Computed values

- amorphous indium gallium zinc oxide with an atomic ratio of In:Ga:Zn = 2:1:1, O atom (bonded to 1 In and 2 Ga at 1.81 to 2.12 Å), non-defective cell, melt-quench realization 1: DFT (r2SCAN) (remark: such values missed their lab check; a learned potential made the glass) ¹⁷O quadrupolar coupling constant C_Q 5.22 MHz, EFG tensor asymmetry 0.68
- single gas-phase pair of neutral S and Zr atoms, energies in the center-of-mass system, classical scattering by the repulsive branch of the lowest state identified: scalar-relativistic LDA (remark: not checked against measurements) transport cross section at 100 eV 3.88 Å², transport cross section at 300 eV 2.36 Å², transport cross section at 1000 eV 1.15 Å², transport cross section at 3000 eV 0.553 Å²
- amorphous In-Ga-Zn oxide (In:Ga:Zn = 1:3:6), Ga atom (bonded to 3 O; to 4 O without the defect; 1.26 Å from the defect) at an O vacancy holding one H (charge -1; as H on metal; the missing O was bonded to 2 Ga and 2 Zn; nearest metals Ga at 1.3 Å, Zn at 1.8 Å, Zn at 2.0 Å, Zn at 3.1 Å and Ga at 3.6 Å): DFT (r2SCAN) (remark: such values missed their lab check; a learned potential made the glass; metals trap two of the electrons, and in HSE06 such forms are almost never as stable as charge +1; includes a lasting rearrangement of the glass) ⁷¹Ga quadrupole coupling constant (C_Q) -31.0 MHz, EFG tensor asymmetry 0.41
- bare Mo(110) slab, surface Mo atom (bonded to 10 Mo, and to O of the adsorbate; 0.1 Å above the adsorbate-free surface's top heavy atom; one of 2 alike) beside reacted MoOCl4 (split into ClMoO (on Mo) and 3 × Cl (on Mo)), coverage 0.89 × 10¹⁴ cm⁻²: r2SCAN ΔSCF on r2SCAN+rVV10 geometries (remark: its lab check passed, but had no case like this; other products may be lower) Mo 3d5/2 binding energy (referenced to the Fermi level, calibrated to one measured line) 227.91 eV, ΔE$_{B}$(Mo 3d5/2) relative to the substrate line 0.02 eV, Mo 3d5/2 XPS shift due to initial-state effects, measured from the substrate's own peak 0.14 eV, screening component of the substrate-referenced molybdenum 3d5/2 binding-energy shift -0.12 eV
- alpha-AlF$_{3}$(11-20), reaction Al* + NH3(g) → Al(NH3)* at a top Al atom (originally bonded to 5 F), 1.39 nm^2 surface supercell: RPBE//r2SCAN+rVV10 (remark: not checked against measurements) ligand-uptake reaction energy -1.56 eV
- scandium-doped wurtzite GaN, 25% of cation sites, column-ordered along the c direction, unstrained single-domain Ga$_{36}$Sc$_{12}$N$_{48}$ supercell: DFT (r2SCAN) (remark: the same calculation in r2SCAN+rVV10 missed its lab check) piezoelectric strain constant d$_{33}$ 6.9 pm/V, piezoelectric strain constant d$_{31}$ -2.9 pm/V, piezoelectric strain constant d$_{15}$ -3.2 pm/V, thin-film piezoelectric coefficient d33,f along c, substrate-clamped 4.64 pm/V
- C15 LuNi$_{2}$, structure optimized with r2SCAN: hybrid DFT (HSE06) Fermi velocity averaged over the Fermi surface 5.45 ×10⁵ m/s
- cyclo[CH(Si)CHCHCHCH] adsorbed on Co/Si-terminated CoSi2(110): r2SCAN+rVV10//rev-vdW-DF2 (remark: the same calculation in rev-vdW-DF2 missed its lab check) formation energy relative to SiH$_{4}$(g), CH$_{4}$(g) and H$_{2}$(g) 5.31 eV
- cubic GaAs in F-43m, (111)[11-2] shear at a constant hydrostatic pressure of 8 GPa, other stress components relaxed, stress and strain relative to the hydrostatic state: DFT (r2SCAN) Ga-As bond length (most elongated bond of this type) under a shear strain of 17.5% 2.410 Å, Ga-As bond length (most elongated bond of this type) under a shear strain of 21% 2.416 Å, Ga-As bond length (most elongated bond of this type) under a shear strain of 24.5% 2.421 Å, Ga-As bond length (most elongated bond of this type) under a shear strain of 28% 2.427 Å, Ga-As bond length (most elongated bond of this type) under a shear strain of 31.5% 2.432 Å, Ga-As bond length (most elongated bond of this type) under a shear strain of 35% 2.438 Å
- gas-phase adduct of ScCl$_{3}$ with N$_{2}$H$_{4}$ preceding protonolysis to Sc(NH$_{2}$NH)Cl$_{2}$ and HCl, spin singlet: ωB97X-D3(BJ) ΔS(298 K, 1 bar) relative to separated reactants -149.3 J/(mol K), q$_{Hirshfeld}$ (first reactant fragment) -0.31 e
- the gas-phase reaction CuCp(PMe3) → CuCp + PMe3: r2SCAN-D4//PBE0-D3(BJ) (remark: this method missed its lab check) bond dissociation enthalpy at 298 K 255.0 kJ/mol
- surface step Ti(CH$_{3}$)$_{2}$* + H* → Ti(CH$_{3}$)* + CH$_{4}$* on the N/Ti-terminated (100) face of TiN: harmonic transition-state theory on rev-vdW-DF2 (remark: this method missed its lab check on barriers; a lower minimum lies just before the saddle; only an estimate, as no saddle converged) base-10 logarithm of the per-site forward rate constant in s⁻¹ at 200 °C and unit coverages 8.9, base-10 logarithm of the per-site forward rate constant in s⁻¹ at 300 °C and unit coverages 10.1, base-10 logarithm of the per-site forward rate constant in s⁻¹ at 400 °C and unit coverages 11.0